Within r2SCAN, WPd₂Pt₃ (Cmmm) is found to have a wavelength at the reflectance minimum of 740 nm and a dip reflectivity R_dip of 62 %.

SrRuRhSb₂ (I4̄m2) was studied in r2SCAN, where its wavelength at the reflectance minimum equals 430 nm and its dip reflectivity R_dip equals 34 %.

Y₃Cu₄Ge₄ (Immm) was studied in r2SCAN, where its wavelength at the reflectance minimum equals 540 nm and its dip reflectivity R_dip equals 44 %.

Within r2SCAN, Sc₄Rh₇P₆ (Im3̄m) is found to have a wavelength at the reflectance minimum of 620 nm and a dip reflectivity R_dip of 43 %.

TaPt₃ (P6₃/mmc) was studied in r2SCAN, where its wavelength at the reflectance minimum equals 590 nm and its dip reflectivity R_dip equals 50 %.

Within r2SCAN, Y₃Mg₃AgGa₂ (P6̄2m) is found to have a wavelength at the reflectance minimum of 620 nm and a dip reflectivity R_dip of 56 %.

Within r2SCAN, NaCl-type RuH is found to have a wavelength at the reflectance minimum of 700 nm and a dip reflectivity R_dip of 71 %.

Within r2SCAN, SrAg₃O₄ (Pm3̄n) is found to have a wavelength at the reflectance minimum of 710 nm and a dip reflectivity R_dip of 4 %.

Within r2SCAN, Y2Ga2Sn (P4/mbm) is found to have a wavelength at the reflectance minimum of 400 nm and a dip reflectivity R_dip of 51 %.

Within r2SCAN, Fe₅Rh₃ (Cmmm) is found to have a wavelength at the reflectance minimum of 560 nm and a dip reflectivity R_dip of 54 %.

Ca2NiZn (Amm2) was studied in r2SCAN, where its wavelength at the reflectance minimum equals 470 nm and its dip reflectivity R_dip equals 56 %.

Within r2SCAN, TaV₃Mn₄ (Pmmm) is found to have a wavelength at the reflectance minimum of 550 nm and a dip reflectivity R_dip of 48 %.

Sc2HfZnN (P4/mmm) was studied in r2SCAN, where its wavelength at the reflectance minimum equals 610 nm and its dip reflectivity R_dip equals 44 %.

YPdSi₃ (I4mm) was studied in r2SCAN, where its wavelength at the reflectance minimum equals 610 nm and its dip reflectivity R_dip equals 56 %.

Ti₆TaIr₅ (Cmmm) was studied in r2SCAN, where its wavelength at the reflectance minimum equals 410 nm and its dip reflectivity R_dip equals 49 %.

La2GaSi3 (Imm2) was studied in r2SCAN, where its wavelength at the reflectance minimum equals 450 nm and its dip reflectivity R_dip equals 46 %.